DFT (PBEsol) run on HfTiNbN3 (C2) finished: volume per atom = 10.5 Å3/atom